First-principles data

Within a collision-limit estimate on ωB97M(2)//PBE0-D3(BJ) with Lindemann falloff, the gas-phase reaction MoO2F2 → MoOF2 + O (remark: not checked against measurements) is found to have a log10(k_max / s⁻¹) at 300 °C in 100 Pa N2, with k_max an upper bound on the rate constant of -40.2. gaseous Ti(SH)2 (name: bis(sulfanyl)titanium) was studied in CCSD(T)//ωB97X-D3(BJ) (remark: not checked against measurements; spin-contaminated), where its EA_v equals 1.23 eV.